First-principles data

We ran PBE on Ga substituting for Al in Zr4CdAlC2 (space group P-6m2) (under -0.75% of biaxial strain in the (0001) plane, 1 in 4) and found that its DOS within ~0.4 eV of EF is 0.544 states/eV per atom.
When LiAlS2 (space group R3m) is calculated with PBE+D3 (remark: doubtful: it includes the strain energy of another functional's geometry), the enthalpy of formation is -1.3 eV/atom.
We ran r2SCAN on a neutral missing arsenic atom (site 1 of 2) in ordered GaP₀.₄As₀.₆ (space group Cm) (simulation box of 30 atoms) and found that its mean outward relaxation of the nearest neighbours around the defect is -0.181 Å and its maximum change in position of a host atom is 0.566 Å.
When BiNbLi₂O₆ (space group R3̄) is calculated with HSE06@PBE, the calculated Eg^dir is 3.278 eV.